Calculated properties

Formula	Space group	System	Functional	Remark	γ_surf [J m-2]
CrPd4	I4/m	(110) surface, 12.9 Å film	GGA-PBEsol	not the ground state	2.0
TiPt2Cu(110) surface	P4/mmm	d_slab = 4.6 Å	LDA	doubtful: it includes the strain energy of another functional's geometry	1.8
In4GaPAs4(010) surface	Cm	d_slab = 8.4 Å	r2SCAN+rVV10	-	0.7
Pd2Ge3(001) surface	Pnma	d_slab = 9.5 Å	GGA-PBEsol	-	1.2